Computed values

According to PBE, Ga2CS (space group R3m, #160) (uniaxially strained by -1% along [0001]) has a calculated band gap of 0.93 eV.
At the rev-vdW-DF2 level, Ga6SbBi5 (space group Cm) (-4.5% uniaxial strain along [010]) shows a calculated band gap of 0.00 eV.